Computed values

Q: What does rev-vdW-DF2//r²SCAN+rVV10 give for the reaction [C5H9O2]* + Ru(EtCp)2 → EtCp* + [C5H9O2]Ru(EtCp)* (Ru(EtCp)2 = bis(ethylcyclopentadienyl)ruthenium) at a full inhibitor layer of pivalic acid (bound by tBuCOOH → C5H9O2* + ½ H2; 3.8 per nm²) on clean Ru(0001) (1.57 nm² surface unit cell) (remark: not checked against measurements; from a constrained structure, not a true saddle)?
A: The ΔE_TS (vs. separated reactants) is 5.16 eV and the activation barrier from the adsorbed state is 5.74 eV.

Task: estimate the r²SCAN+rVV10 result for the reaction O-[C3H9Si]* + AlMe3 → O-AlMe2* + [C3H9Si]Me (AlMe3 = trimethylaluminium) at a full inhibitor layer of (dimethylamino)trimethylsilane (bound by SiMe3(NMe2) + H* → SiC3H9* + C2H7N; 2.8 per nm²) on amorphous SiO2 with 4.1×10¹⁴ OH/cm² (1.45 nm² surface unit cell) (remark: not checked against measurements; one patch of a glass that a learned potential made; the slab has a lower form).
Answer: ΔE_TS (vs. separated reactants) 1.15 eV, activation barrier from the adsorbed state 1.71 eV, ΔE_rxn (separated reactants → adsorbed products) -0.87 eV and ΔE_r for non-interacting reactants going to non-interacting products -0.59 eV

Q: What does r²SCAN+rVV10 give for the reaction Ru(chd)(CO)3 → C9H7O3Ru* + H* (by C-H scission, on the surface's metal atoms; Ru(chd)(CO)3 = tricarbonyl(1,3-cyclohexadiene)ruthenium) at a full inhibitor layer of butylphosphonic acid (bound by BuPO3H2 → PC4H10O3* + ½ H2; 5.6 per nm²), less one molecule per cell, on bare (100) face of TiN (1.78 nm² surface unit cell) (remark: not checked against measurements; from a constrained structure, not a true saddle)?
A: The ΔE_TS (vs. separated reactants) is 3.05 eV, the activation barrier from the adsorbed state is 3.64 eV and the transition-state destabilization by the inhibitor (positive if raised), inhibited minus uninhibited surface at their respective best sites is 3.40 eV.

Q: What does HSE06-D3(BJ)//r²SCAN+rVV10 give for the reaction [C2H3O2]* + Hf(NMe2)4 → NMe2* + [C2H3O2]Hf(NMe2)3 (Hf(NMe2)4 = tetrakis(dimethylamido)hafnium) at a full inhibitor layer of acetic acid (bound by AcOH + OH* → C2H3O2* + H2O; 3.4 per nm²), less one molecule per cell, on native oxide of tungsten, modeled as amorphous WO3 with 4.1 OH per nm² (1.46 nm² surface unit cell) (remark: not checked against measurements; from a constrained structure, not a true saddle; its electronic state is in doubt; may be too low, as electrons probably enter the slab's coarsely sampled conduction band; one patch of a glass that a learned potential made)?
A: The ΔE_TS (vs. separated reactants) is 0.59 eV and the activation barrier from the adsorbed state is 2.04 eV.

Task: estimate the ωB97M-V//r²SCAN+rVV10 result for the reaction O-[C6H11]* + Hf(NMe2)4 → O-Hf(NMe2)3* + [C6H11]NMe2 (Hf(NMe2)4 = tetrakis(dimethylamido)hafnium) at a full inhibitor layer of 3-hexyne (bound by hexyne + H* → C6H11*; 2.5 per nm²), less one molecule per cell, on amorphous HfO2 with 6.7×10¹⁴ OH/cm² (1.19 nm² surface unit cell) (remark: not checked against measurements; an unconfirmed saddle; one patch of a glass that a learned potential made).
Answer: ΔE_TS (vs. separated reactants) -0.11 eV and activation barrier from the adsorbed state 1.08 eV

Q: What does r²SCAN+rVV10 give for the reaction Ru(EtCp)2 → Ru(EtCp)* + EtCp* (Ru(EtCp)2 = bis(ethylcyclopentadienyl)ruthenium) at a full inhibitor layer of butanethiol (bound by BuSH → C4H9* + S* + ½ H2; 2.7 per nm²) on bare W(110) (1.48 nm² cell) (remark: not checked against measurements; a structure isn't fully relaxed; from a constrained structure, not a true saddle; the inhibitors move aside, over an unknown barrier)?
A: The ΔE_TS (vs. separated reactants) is 3.56 eV, the activation barrier from the adsorbed state is 4.48 eV and the transition-state destabilization by the inhibitor (positive if raised), inhibited minus uninhibited surface at their respective best sites is 6.97 eV.

Task: estimate the optB88-vdW//r²SCAN+rVV10 result for the reaction O-H* + MoCl5 → O-MoCl4* + HCl at a full inhibitor layer of (dimethylamino)trimethylsilane (bound by SiMe3(NMe2) + H* → SiC3H9* + C2H7N; 2.8 per nm²) on Cu2O(100) with 5.6 bridging OH per nm² (a model of copper's native oxide) (1.43 nm² cell) (remark: not checked against measurements; an unconfirmed saddle).
Answer: ΔE_TS (vs. separated reactants) 1.43 eV and transition-state destabilization by the inhibitor (positive if raised), inhibited minus uninhibited surface at their respective best sites 3.15 eV

Q: What does rev-vdW-DF2//r²SCAN+rVV10 give for the reaction MoCl5 → MoCl4* + Cl* at a full inhibitor layer of butylsilane (bound by SiH3(nBu) + H* → SiC4H11* + H2; 2.7 per nm²), less one molecule per cell, on amorphous Al2O3 with 7.2×10¹⁴ OH/cm² (1.11 nm² surface unit cell) (remark: not checked against measurements; from a constrained structure, not a true saddle; one patch of a glass that a learned potential made; the constraint may raise the top; the slab has a lower form)?
A: The ΔE_TS (vs. separated reactants) is -0.80 eV, the activation barrier from the adsorbed state is 0.34 eV and the transition-state destabilization by the inhibitor (positive if raised), inhibited minus uninhibited surface at their respective best sites is 0.61 eV.

Q: What does r²SCAN+rVV10 give for the reaction Si-O + HCl → Si-Cl + H-O of one molecule with one Si-O bond in amorphous silicon oxycarbide with 9% C and no H (modelled as Si42C10O64) (mean over 3 typical bonds) (remark: barely checked against measurements; the glass is a bond-switching model; probably about 0.2 eV too low, to judge by coupled cluster on molecules; at some sites the attacked bond doesn't fully break)?
A: The E(TS) − E(free molecule) − E(empty glass) is 1.66 eV and the reaction barrier measured from the molecule's most stable state beside the bond is 1.68 eV.

Q: What does rev-vdW-DF2 on r²SCAN+rVV10 geometries give for the reaction P-O + H2O → P-OH + H-O of one molecule with one P-O bond in BPSG with an atomic ratio B:P:Si = 3:2:14 (modeled as Si28B6P4O75) (for one 1.56 Å bond taken as typical, with O (linking 1 P and 1 Si at 151°) displaced from the attacked P (4-fold coordinated by O)) (remark: barely checked against measurements; the glass is a bond-switching model; other bonds change too; probably about 0.2 eV too low, to judge by coupled cluster on molecules; the highest of 2 saddles; the H passes by way of another atom; a higher saddle may lie on the way)?
A: The E(TS) − E(free molecule) − E(empty glass) is 1.20 eV.

Q: What does r²SCAN+rVV10 give for the reaction Si-H + H2S → Si-SH + H2 of one molecule with one Si-H bond in a-SiN:H ([H] = 20 at.%, cell composition Si44N62H26) (one typical 1.47 Å Si–H bond, bonded neighbours: 1 H and 3 N for the target Si, 1 Si for the outgoing H) (remark: barely checked against measurements; the glass is a bond-switching model; other bonds change too; probably about 0.2 eV too low, to judge by coupled cluster on molecules; leaves out any barrier to the bond's final parting)?
A: The E(TS) − E(free molecule) − E(empty glass) is 1.98 eV and the reaction barrier measured from the molecule's most stable state beside the bond is 1.65 eV.

Task: estimate the HSE06-D3(BJ)//r²SCAN+rVV10 result for the reaction [C5H7O2]* + Mo(C6H6)2 → [C5H7O2]Mo(C6H6)* + C6H6 at a full inhibitor layer of acetylacetone (enol) (bound by Hacac + NH2* → C5H7O2* + NH3; 3.4 per nm²), less one molecule per cell, on amorphous Si3N4 surface with 4.3 NH2 nm⁻² and 4.3 NH nm⁻² (1.16 nm² surface unit cell) (remark: not checked against measurements; a structure isn't fully relaxed; from a constrained structure, not a true saddle; its edge-sharing tetrahedra may be unusually reactive; one patch of a glass that a learned potential made; the slab has a lower form).
Answer: ΔE_TS (vs. separated reactants) 0.93 eV